DFT results

Formula  System  Method  Remark  ⁶⁹Ga isotropic hyperfine coupling [MHz]  ⁶⁹Ga anisotropic hyperfine parameter b (A∥ = a + 2b) [MHz]
GaN (gallium nitride)  Ge replacing N, charge +1, spin 1, about C3v symmetry, nucleus: Ga with 4 N at 1.96 Å, 3.31 Å from the atom with the most spin  r²SCAN on HSE06 geometries  the isotropic part lacks core polarization; in a test radical the isotropic part was over 25% off the all-electron value  -9.77  -0.18